Simulation summary

ZrCr2N3 (I4/mmm); PBEsol (remark: not the ground state); elastic constant C13: 104.4 GPa; elastic constant C33: 569.7 GPa; elastic constant C44: 119.2 GPa; largest spin moment on one atom: 2.129 μB
ordered Mg0.5Zn0.5SnO3 (#146); SevenNet-l3i5 (machine-learned potential); shear modulus (Hill average): 56.43 GPa; Young's modulus (Hill average): 149.4 GPa; elastic constant C11: 264.6 GPa; elastic constant C12: 122.7 GPa; elastic constant C13: 79.08 GPa; elastic constant C33: 202.5 GPa
LaPt intermetallic (#63), at the lattice parameters of LaAu; PBE; density of states within about 0.2 eV of the Fermi level: 0.783 states/eV per atom; mean Fermi velocity: 5.162 10⁵ m/s
Y3Sc4AlN8 (yttrium scandium aluminum nitride) (#47); PBEsol; bulk modulus: 192 GPa
NbV2Si6 (C222); MACE-MPA-0 (machine-learned potential) (remark: without LO-TO splitting); highest zone-center phonon: 408 cm⁻¹
Zn6SeTe5 (#156); PBE; hole mass (harmonic mean over directions): 0.228 m_e
ordered Na1.5Li0.5ZnS2 (#44); LAK; calculated band gap: 2.4 eV
Ti2Ta2NbRu5 intermetallic (#123); SevenNet-0 (machine-learned potential); lowest optical phonon at the zone centre (negative if imaginary): 33.65 cm⁻¹